First-principles data

Compound & Symmetry & Method & Result \\
\hline
W4Lu3YN12 & C2 & HSE & formation enthalpy -1.05 eV/atom \\
InRh2Nb2 & I4/mmm & PET-MAD-S 1.6 (machine-learned potential) & cell volume per atom 16.9 Å³ per atom \\
Al10Pt4NbTa & Cmmm & PET-OMat-S (machine-learned potential) & G_VRH 52.16 GPa; E_Hill 138.8 GPa; maximum zone-centre phonon frequency ω_max of the modelled cell 391.2 cm⁻¹; VRH Poisson's ratio 0.331; longitudinal sound velocity vl (polycrystalline) 4.825 km s⁻¹; shear sound speed (polycrystalline) 2.427 km s⁻¹ \\
CuPt5 & P4/mmm & r²SCAN & average DOS within approximately ±0.2 eV of the Fermi level 1.475 states/eV per atom \\